trigonal SrSbAsO6 (11-20) surface (No. 149), film thickness 5.1 Å | HSE06 | EA 2.91 eV
monoclinic HfZrS2Se2 (No. 8), sheet, number of layers: 1 | sX-LDA (remark: doubtful) | EA 5.31 eV